## CH3CH adsorbed on Rh(211)
rev-vdW-DF2 results
shortest C–Rh bond length between adsorbate and surface: 2.02 Å
length of the longest C-H bond within the adsorbed species: 1.11 Å
r(C–C) within the adsorbate: 1.50 Å